First-principles data

A Ga atom (bonded to 4 O; 3.52 Å from the defect) at interstitial H (charge -1; as a hydroxyl; nearest metals Zn at 2.3 Å, Zn at 2.5 Å, In at 2.6 Å, In at 2.6 Å and Ga at 3.0 Å) in amorphous InGaZnO4 (cooled at 3 K/ps) was studied in HSE06 on r2SCAN geometries (remark: such values missed their lab check; a learned potential made the glass; it may ionize in a larger cell; metals trap two of the electrons, and in HSE06 such forms are almost never as stable as charge +1; the sign means little, as η is near 1), where its C_Q(⁷¹Ga) equals -14.4 MHz.